{"formula": "O vacancy near the amorphous Al2O3/amorphous In3GaZn2O8 interface", "case": "z = 6.7 Å into a-In3GaZn2O8 (z = 0 at interface 2), bonding neighbors: 4 In", "xc": "HSE06", "remark": "one site in one model; shallow levels aren't counted; the defect moves or rebonds away from this site; a lower structure may be missing", "stable defect charge from VBM to CBM of amorphous In3GaZn2O8 [e]": 2}